1. Al4NiCu3 (space group Im-3m): r2SCAN meta-GGA (remark: doubtful: it includes the strain energy of another functional's geometry) E_mix (ref. NiAl and CuAl, both Pm-3m) -33.81 meV per atom